Calculated properties

Crystal  System  Theory  Remark  Mean absolute ⁷¹Ga quadrupolar coupling constant C_Q over all sites [MHz]  Mean absolute ⁷¹Ga C_Q of the 16 GaO4 sites [MHz]  Mean absolute ⁷¹Ga C_Q of the 8 GaO5 sites [MHz]
amorphous InGaZnO4 (cooled at 270 K/ps)  24 Ga atoms, defect-free, quenched sample 5  LAK on r²SCAN geometries  such values missed their lab check; a learned potential made the glass  19.2  18.5  20.8